formula  symmetry  system  functional  remark  surface energy [J/m²]
Ag2 Mg1 Pb1 S4(103) surface  I4̄  -  r2SCAN  perhaps lowered by a distortion  0.40
Ni4B3  P21/c  (201) surface, no spin  r2SCAN  -  2.25
Sn1 Te1(101̄3) surface  P6₃/mmc  -  r²SCAN+rVV10  -  0.35
Br3 O1 Pa1(001) surface  C2/m  -  r²SCAN+rVV10  -  0.11
Ca3TeSeS  P3m1  (01-12) surface  r²SCAN+rVV10  -  0.51
CoMnSnF6  R3  (0001) surface  r2SCAN  may be polar  0.42
Ca1 Sn1 Te2(001) surface  P4/mmm  -  r²SCAN+rVV10  -  0.41
Al2 Ba1 N4 Zn2(130) surface  P4/m  -  r2SCAN  -  1.21
Ti4TaC3N2  I4/mmm  (001) surface  r2SCAN  -  1.42
Ge1 Nb1(210) surface  P2₁3  -  r2SCAN  -  1.87
O5 Sc4(001) surface  I4/m  -  r2SCAN  -  1.10
YMgAlGeO6  C2  (22-1) surface  r2SCAN  -  1.13